First-principles data

cubic NbMoCo4 (No. 216), Nb-site Sc (Sc_Nb), substituted fraction x = 1/4
functional: DFT-PBEsol
near-Fermi-level density of states (DOS, window half-width ≈ 0.4 eV): 1.630 states/eV per atom
spin polarisation near the Fermi level: -0.59 %
net spin magnetization integrated over the cell: 0.488 μB
maximum local spin moment: 0.033 μB

monoclinic Sb6SSe4Te4 (No. 8)
functional: PET-MAD-S 1.6+D3(BJ) (machine-learned potential)
lowest q = 0 optical phonon frequency ν_opt (minus sign if imaginary): 42.46 cm⁻¹